Calculated properties

Sr2CrWO6 double perovskite [I4/m] by DFT (r2SCAN) => E_f -2.82 eV per atom